Calculated properties

LAK on r2SCAN geometries run on amorphous InGaZnO4 of low density (5.24 g/cm³), In atom (neighbours O at 2.02, 2.11, 2.11 and 2.19 Å; nearest metal Ga at 3.12 Å; 1.82 Å from the defect) at an O vacancy holding one H (charge 0; as H on metal; the missing O was bonded to 2 In and 1 Zn; nearest metals In at 1.8 Å, In at 1.9 Å, Zn at 2.2 Å, Zn at 2.5 Å and In at 3.5 Å) (remark: a learned potential made the glass; this form is never the stable one in HSE06) finished: s-orbital spin population in the atom's PAW sphere = 0.017 electrons, spin-up minus spin-down p occupancy of the atom's PAW sphere = 0.036 electrons, net spin of d character in the atom's projector augmented-wave sphere = 0.011 electrons